{"formula": "triclinic Ta₂VF₁₂", "sg": "P1̄, No. 2", "xc": "r2SCAN+U+rVV10", "Ta–F nearest-neighbor distance [Å]": 1.85, "V–F nearest-neighbor distance [Å]": 2.06}
{"formula": "rhombohedral Ti₆Zn₇", "sg": "R3̄m, No. 166", "xc": "r2SCAN meta-GGA", "Ti–Ti nearest-neighbor distance [Å]": 2.44, "Zn–Zn nearest-neighbor distance [Å]": 2.47, "Ti–Zn nearest-neighbor distance [Å]": 2.79}
{"formula": "W10GeSi5", "sg": "I422", "xc": "r2SCAN meta-GGA", "Ge–Si nearest-neighbor distance [Å]": 2.48, "W–W nearest-neighbor distance [Å]": 2.48, "W–Si nearest-neighbor distance [Å]": 2.54}
{"formula": "Sc4GaBiN", "sg": "Cmcm", "xc": "r2SCAN meta-GGA", "Sc–N nearest-neighbor distance [Å]": 2.17, "Sc–Bi nearest-neighbor distance [Å]": 2.96, "Sc–Ga nearest-neighbor distance [Å]": 2.96}
{"formula": "rhombohedral Rb₄NaF₆", "sg": "R3̄c, No. 167", "xc": "r2SCAN meta-GGA", "Na–F nearest-neighbor distance [Å]": 2.30, "Rb–F nearest-neighbor distance [Å]": 2.74}
{"formula": "orthorhombic Mg₂Ir₃Sn", "sg": "Cmmm, No. 65", "xc": "r2SCAN meta-GGA", "Mg–Ir nearest-neighbor distance [Å]": 2.69, "Ir–Sn nearest-neighbor distance [Å]": 2.70}
{"formula": "hexagonal LaSeF", "sg": "P6̄m2, No. 187", "xc": "r2SCAN meta-GGA", "La–F nearest-neighbor distance [Å]": 2.42, "La–Se nearest-neighbor distance [Å]": 3.21}
{"formula": "Y3AuAl3Ge2", "sg": "P-62m", "xc": "r2SCAN meta-GGA", "Au–Al nearest-neighbor distance [Å]": 2.69, "Al–Ge nearest-neighbor distance [Å]": 2.76, "Y–Au nearest-neighbor distance [Å]": 2.92}
{"formula": "monoclinic Ba₆Ge₂Br₃Cl", "sg": "C2/m, No. 12", "xc": "r2SCAN+rVV10", "Ba–Ge nearest-neighbor distance [Å]": 3.04, "Ba–Cl nearest-neighbor distance [Å]": 3.30, "Ba–Br nearest-neighbor distance [Å]": 3.44}
{"formula": "trigonal RbBiMnCl₆", "sg": "P3̄1c, No. 163", "xc": "r2SCAN+U+rVV10", "Mn–Cl nearest-neighbor distance [Å]": 2.55, "Bi–Cl nearest-neighbor distance [Å]": 2.72, "Rb–Cl nearest-neighbor distance [Å]": 3.23}
{"formula": "monoclinic Y₈RhZn₂", "sg": "C2/m, No. 12", "xc": "r2SCAN meta-GGA", "Y–Zn nearest-neighbor distance [Å]": 2.82, "Y–Rh nearest-neighbor distance [Å]": 2.88}
{"formula": "MgHf2Zr2", "sg": "Cmcm", "xc": "r2SCAN meta-GGA", "Hf–Zr nearest-neighbor distance [Å]": 3.10, "Mg–Zr nearest-neighbor distance [Å]": 3.16}